Calculated properties

pristine NiAl(110), surface Al atom (bonded to 6 Ni and 2 Al, and to O of the adsorbate; 0.2 Å above the adsorbate-free surface's top heavy atom) beside intact adsorbed EtCOOH, coverage 1.08 × 10¹⁴ cm⁻² | r²SCAN ΔSCF on r²SCAN+rVV10 geometries (remark: its lab check passed, but had no case like this) | E_B(Al 2p3/2) − E_B(substrate Al 2p3/2): 0.50 eV | initial-state contribution to the Al 2p3/2 core-level shift relative to the substrate peak: 0.56 eV | relaxation contribution to the Al 2p3/2 chemical shift with respect to the substrate peak: -0.06 eV
AlN(0001) slab with three F adatoms per four first-layer Al atoms, surface Al atom (bonded to 3 N and 2 F; 1.7 Å below the surface's top heavy atom; one of 3 alike) | r²SCAN ΔSCF on r²SCAN+rVV10 geometries (remark: its lab check passed, but had no case like this; the slab has an unscreened polarization field; the slab's own field lowers the top's lines by roughly 0.55 eV against the substrate's) | E_B(Al 2p3/2) − E_B(substrate Al 2p3/2): 1.29 eV | initial-state contribution to the Al 2p3/2 core-level shift relative to the substrate peak: 1.01 eV
am-Al2O3 with a surface OH concentration of 7.2 per nm², surface Al atom (bonded to 5 O, and to O of the adsorbate; 2.0 Å below the adsorbate-free surface's top heavy atom) beside intact adsorbed MeOH, coverage 0.90 × 10¹⁴ cm⁻² | r²SCAN ΔSCF on r²SCAN+rVV10 geometries (remark: one small patch, and a learned potential made the glass; the surface is metastable, as it has a lower form) | E_B(Al 2p3/2) − E_B(substrate Al 2p3/2): 0.76 eV | initial-state contribution to the Al 2p3/2 core-level shift relative to the substrate peak: 0.59 eV | relaxation contribution to the Al 2p3/2 chemical shift with respect to the substrate peak: 0.17 eV
pristine RuAl(110), surface Al atom (bonded to 6 Ru and 3 Al, and to 2 C of the adsorbate; 0.3 Å below the adsorbate-free surface's top heavy atom) beside reacted HfCp(NMe2)3 (split into C11H22HfN3 (on Al and Ru) and H (on Ru)), coverage 1.00 × 10¹⁴ cm⁻² | PBEsol ΔSCF on r²SCAN+rVV10 geometries (remark: its lab check passed, but had no case like this; other products may be lower) | E_B(Al 2p3/2) − E_B(substrate Al 2p3/2): 0.30 eV
Ru(0001) slab with an ordered (2×2) overlayer of O adatoms in threefold hcp positions (¼ monolayer), Al atom (bonded to O and 2 C, and to O of the surface) of intact adsorbed AlMe2(OiPr), coverage 0.99 × 10¹⁴ cm⁻² | RPBE ΔSCF on r²SCAN+rVV10 geometries (remark: not checked against measurements) | core-level Al 2p3/2 binding-energy shift (relative to Al bonded to O and 2 C in gaseous AlMe2(OiPr), after adding the adsorbate-free surface's work function): -1.65 eV